Calculated properties

## Hf4O (Cmce), (111) surface
DFT-r2SCAN results
surface energy: 2.23 J/m2

## Nb5Ge4 (Pnma), (121) surface
DFT-r2SCAN results
surface energy: 1.60 J/m2

## GdGa3 (P6_3/mmc), (10-10) surface
DFT-r2SCAN results
surface energy: 1.04 J/m2

## Y15Ag16InSe32 (P1), (1-10) surface
DFT-r2SCAN results
remark: perhaps lowered by a distortion
surface energy: 0.55 J/m2

## Y16Al15MoO48 (P-1), (1-11) surface
DFT-r2SCAN results
surface energy: 1.65 J/m2

## V20RuSi4C7 (Cmm2), (011) surface
DFT-r2SCAN results
surface energy: 2.58 J/m2

## ThTiO4 (I4_1/a), (112) surface
r2SCAN+rVV10 results
surface energy: 1.40 J/m2

## O3-NaRhO2, (0001) surface
DFT-r2SCAN results
remark: may be polar
surface energy: 1.95 J/m2

## Li2ZrN2 (P-3m1), (0001) surface
DFT-r2SCAN results
surface energy: 0.54 J/m2

## Ti2WIn (Fm-3m), (210) surface
DFT-r2SCAN results
surface energy: 2.22 J/m2

## CuAl8Si7O28 (P1), (1-11) surface
DFT-r2SCAN results
remark: may be polar
surface energy: 1.06 J/m2

## UPt2Zn4 (P42/mnm), (301) surface
DFT-r2SCAN results
surface energy: 1.31 J/m2

## Na2Zn2S3 (C2/c), (11-1) surface
r2SCAN+rVV10 results
surface energy: 0.57 J/m2

## KNbN2 (Pbca), (111) surface
DFT-r2SCAN results
remark: perhaps lowered by a distortion
surface energy: 1.53 J/m2

## L12 Ni3In, (111) surface
DFT-r2SCAN results
surface energy: 1.44 J/m2

## chalcopyrite MgSnAs2, (101) surface
DFT-r2SCAN results
surface energy: 0.73 J/m2

## Sc8As4Se3 (C2/m), (010) surface
DFT-r2SCAN results
surface energy: 0.67 J/m2

## Cr3Ir (Pm-3n), (221) surface
DFT-r2SCAN results
surface energy: 2.49 J/m2

## BiNiO4 (I4_1md), (310) surface
r2SCAN+U+rVV10 results
remark: may be polar
surface energy: 0.97 J/m2

## Nb12InSn3 (Pmmm), (010) surface
DFT-r2SCAN results
surface energy: 2.04 J/m2

## LiGe3AsTe5 (Cm), (31-2) surface
r2SCAN+rVV10 results
surface energy: 0.39 J/m2

## Ca6HfO8 (Fm-3m), (111) surface
DFT-r2SCAN results
surface energy: 1.60 J/m2

## arsenic(II) sulfide (As4S4) (C2/c), (11-2) surface
r2SCAN+rVV10 results
surface energy: 0.18 J/m2

## Ga2S5 (C2/m), (111) surface
r2SCAN+rVV10 results
remark: perhaps lowered by a distortion
surface energy: 0.20 J/m2